First-principles data

Within DD-PBE0 on HSE06 geometries, the Cl_{N} defect in 2H-AlN (charge -1, spin 1/2, about Cs symmetry, nucleus: Al with 4 N at 1.87 to 1.90 Å, 5.22 Å from the atom with the most spin, mean of 2 alike) (remark: the sign means little, as η is near 1) is found to have a quadrupole coupling eQVzz/h of ²⁷Al of -2.47 MHz.

Within hybrid DFT (HSE06), the C_{O} defect in alpha-Al2O3 in R-3c (charge 0, spin 1, about C2 symmetry, nucleus: Al with 5 O at 1.86 to 1.99 Å and 1 C at 1.94 Å, 1.94 Å from the atom with the most spin, mean of 2 alike) is found to have a quadrupole coupling eQVzz/h of ²⁷Al of -10.5 MHz, a field-gradient asymmetry η of 0.25, a net spin on the atom (in its Voronoi cell) of 0.032 electrons, a net s spin on the atom (in its PAW sphere) of 0.001 electrons, a net p spin on the atom (in its PAW sphere) of 0.007 electrons and a net d spin on the atom (in its PAW sphere) of 0.009 electrons.